## NiAs-type scandium monotelluride, -1.6% [11-20] uniaxial strain
PBEsol+SOC results
density of states within about 0.2 eV of the Fermi level: 0.845 states/eV per atom
mean Fermi velocity: 2.929 10⁵ m/s

## Mg3Cu2Zn2P4 (P-3m1, No. 164), -1.6% [11-20] uniaxial strain
r²SCAN results
density of states within about 0.4 eV of the Fermi level: 0.054 states/eV per atom
energy relative to the unstrained cell: 1.776 meV/atom
uniaxial stress, positive in tension: -2.243 GPa